{"formula": "oxygen vacancy near the interface between amorphous Al₂O₃ and SnO(001)", "case": "4.9 Å into the amorphous Al2O3 from interface 2, at a site bonded to 3 Al", "xc": "HISS", "remark": "one site in one model; one charge is only metastable; a lower structure may be missing; the same calculation in HSE06 missed its lab check", "transition level above valence band of SnO (+2/+1) [eV]": 0.96, "transition level above valence band of SnO (+2/0) [eV]": 0.42}